Calculations on a Zn-site vacancy in indium gallium zinc oxide (InGaZnO$_{4}$) [P2/m] (Ga and Zn ordered in rows, charge -2, atom: O with 2 Ga at 1.83 to 1.96 Å and 1 Zn at 1.91 Å, 2.1 Å from the defect) with r2SCAN ΔSCF (remark: such values missed their lab check) yield an O 1s core-level shift relative to the same site in the perfect crystal of -1.34 eV, an O 1s XPS chemical shift vs. the mean of all oxygen sites in the defect-free crystal of -1.26 eV, an initial-state contribution to the O 1s core-level shift relative to the same site in the perfect crystal of -1.43 eV and a core-hole screening component of the oxygen 1s XPS chemical shift vs. the same crystallographic site in the defect-free crystal of 0.09 eV.